First-principles data

RhSi (rhodium silicide) [Pnma], Ag diffusion by exchange with a vacancy, Si-substitutional, in a pair with V_Si, axes chosen so that c > a > b by RPBE on r2SCAN geometries (remark: not checked against measurements) → binding energy of the solute–vacancy pair (positive values mean binding) 0.49 eV